{"formula": "GeSi7", "sg": "#13", "case": "neutral Si-site vacancy (site 4 of 4), 32-atom host supercell", "xc": "r2SCAN meta-GGA", "mean outward shift of the defect site's first shell of neighbours [Å]": -0.243, "largest shift of a host atom [Å]": 0.410}
{"formula": "TaSiTe", "sg": "#129", "case": "neutral Si antisite on the Te site, 24-atom host supercell", "xc": "r²SCAN+rVV10", "mean outward shift of the defect site's first shell of neighbours [Å]": -0.022, "largest shift of a host atom [Å]": 0.023}
{"formula": "Hf2Zn3Ga", "sg": "Pmm2", "case": "neutral Hf vacancy (next to 2 Ga, 2 Hf and 10 Zn), 36-atom cell", "xc": "r2SCAN meta-GGA", "mean outward shift of the defect site's first shell of neighbours [Å]": -0.014, "largest shift of a host atom [Å]": 0.144}
{"formula": "Y8ZnTe4Se3", "sg": "#166", "case": "neutral Zn antisite on the Y site (next to 2 Se, 3 Te and 1 Zn), 32-atom host supercell", "xc": "r2SCAN meta-GGA", "mean outward shift of the defect site's first shell of neighbours [Å]": 0.028, "largest shift of a host atom [Å]": 0.247}
{"formula": "Pt4GaSi", "sg": "P4/mmm", "case": "neutral Si-on-Pt antisite, 24-atom cell", "xc": "r2SCAN meta-GGA", "mean outward shift of the defect site's first shell of neighbours [Å]": -0.017, "largest shift of a host atom [Å]": 0.134}
{"formula": "KP2BiS6", "sg": "#4", "case": "neutral Bi-site vacancy, 40-atom host supercell", "xc": "HSE06 hybrid DFT", "mean outward shift of the defect site's first shell of neighbours [Å]": 0.082, "largest shift of a host atom [Å]": 1.115}
{"formula": "Cu5SnAs", "sg": "#123", "case": "neutral Cu-site vacancy (11-fold site), 28-atom host supercell", "xc": "r2SCAN meta-GGA", "mean outward shift of the defect site's first shell of neighbours [Å]": -0.011, "largest shift of a host atom [Å]": 0.132}
{"formula": "Y4RuNi3", "sg": "#123", "case": "neutral Y-site vacancy (next to 4 Ni and 4 Ru), 32-atom host supercell", "xc": "r2SCAN meta-GGA", "mean outward shift of the defect site's first shell of neighbours [Å]": 0.138, "largest shift of a host atom [Å]": 0.573}
{"formula": "CdHg3Zn2S6", "sg": "#8", "case": "neutral Hg-site vacancy (site 1 of 3), 36-atom host supercell", "xc": "DFT (PBEsol)", "mean outward shift of the defect site's first shell of neighbours [Å]": -0.222, "largest shift of a host atom [Å]": 0.276}
{"formula": "NaIn2GaI4", "sg": "#10", "case": "neutral I-site vacancy (next to 1 Ga, 3 In and 2 Na), 32-atom host supercell", "xc": "r2SCAN meta-GGA", "mean outward shift of the defect site's first shell of neighbours [Å]": -0.145, "largest shift of a host atom [Å]": 0.620}
{"formula": "Pb5CdSe3Te3", "sg": "#1", "case": "neutral Pb-site vacancy (next to 5 Se and 1 Te), 24-atom host supercell", "xc": "DFT (PBEsol)", "mean outward shift of the defect site's first shell of neighbours [Å]": 0.053, "largest shift of a host atom [Å]": 0.164}
{"formula": "Sn7Ge6Si3", "sg": "Pm", "case": "neutral Ge-on-Si antisite (site 1 of 3), 32-atom cell", "xc": "r2SCAN meta-GGA", "mean outward shift of the defect site's first shell of neighbours [Å]": 0.047, "largest shift of a host atom [Å]": 0.053}